Task: estimate the r2SCAN+rVV10 + SOC result for h-BN (monolayer, free-standing), defect: Re_B (remark: such values missed their lab check).
Answer: ε(1+/0) − E_v 1.39 eV, vacuum-referenced (+1/0) charge transition level -4.65 eV, ε(0/1−) − E_v 4.54 eV and vacuum-referenced (0/-1) charge transition level -1.50 eV

Q: What does a mean-field microkinetic model on rev-vdW-DF2 (worse than guessing on published processes) give for thermal ALD of Al3Sc on Al/Sc-terminated Al3Sc(111) from ScI3, then Al(C2H5)3 (doses: 10 Pa for 2 s then 100 Pa for 10 s, with 5 s purges) (remark: this model missed its lab check; the cycles deposit an excess of the co-reactant's metal, with solid C favoured; the co-reactant alone keeps depositing its own metal)?
A: The net Al growth per cycle at 400 °C is 8.8 atoms/nm² and the net Sc growth per cycle at 400 °C is 0.00 atoms/nm².

Q: What does rev-vdW-DF2 give for the reaction MoO2(acac)2* + O* → MoO2(acac)* + CH3C(O)2CHC(CH3)O* on Mo(111) (acac: acetylacetonate) (remark: this method puts whole depositions too far uphill)?
A: The ΔE of reaction with adsorbates at infinite separation is -0.64 eV.

Task: estimate the r2SCAN on r2SCAN+rVV10 geometries result for a Cl atom (bonded to Si of the surface; accepting an H bond from N) of reacted SiH2Cl2 (split into ClH4NSi (with NH2 from the slab, with no bond to the surface) and Cl (on Si)) on Si(100)-(2×1) with every dimer capped by one NH₂ and one H, the NH₂ groups aligned on one side of the row (coverage 0.85 per nm²) (remark: other products may be lower).
Answer: ground-state Bader charge of Cl -0.78 e, net Bader charge of the core-ionized chlorine atom, core-hole charge included -0.04 e and ΔN_Bader of the adsorbate (core-hole state minus ground state, overestimates charge transfer) 0.22

Q: What does r2SCAN+rVV10 give for a top Cu atom (originally bonded to 1 O) carrying 1 tfac (the surface has 1 H on its O atoms; tfac = trifluoroacetylacetonate) on clean Cu₂O(111) (1.24 nm² cell)?
A: The Cu Bader charge is 0.69 e, the net Bader charge of all ligands is -0.79 e, the outward displacement of the Cu atom is 0.54 Å, the shortest Cu–surface bond length is 1.90 Å and the number of unbroken bonds between the Cu atom and the surface is 1.

Q: What does DFT (r2SCAN) give for Cr-doped polar orthorhombic Hf₀.₅Zr₀.₅O₂ (Pca2₁) with Cr on 18.8% of cation sites and charge-compensating vacancies on 4.69% of O sites (stress-free, one quasi-random Hf13Zr13Cr6O61 cell, single domain, axis 1 the long one and 3 along the polarization as counted from fluorite) (remark: not checked against measurements)?
A: The elastic stiffness C44 is 77 GPa, the elastic stiffness C55 is 38 GPa and the elastic stiffness C66 is 72 GPa.

Task: estimate the HISS result for O vacancy decorated with 2 H atoms near the amorphous HfO₂/amorphous In₃GaZn₂O₈ interface (0.5 Å into the amorphous In3GaZn2O8 from interface 1) (remark: one site in one model; a lower structure may be missing; the passivant doesn't stay bonded at the defect; a nearby site is lower; a lower state of another sort isn't counted; includes a wider rearrangement of the stack; not checked against measurements).
Answer: passivation reaction energy referenced to H₂ molecules, with the Fermi level at mid-gap of amorphous In₃GaZn₂O₈ (negative = exothermic) -2.13 eV

Q: What does harmonic transition-state theory on rev-vdW-DF2 give for the reaction Ti(CH2)* → Ti* + CH2* on Al-terminated Al3Ti(110) (remark: this method missed its lab check on barriers; the program warned about an electronic state)?
A: The log10 of the forward rate constant in s⁻¹ at 200 °C is 5.2, the log10 of the forward rate constant in s⁻¹ at 300 °C is 6.6, the log10 of the forward rate constant in s⁻¹ at 400 °C is 7.5 and the log10 k_b (s⁻¹ per site, unit coverages) at 300 °C is 11.4.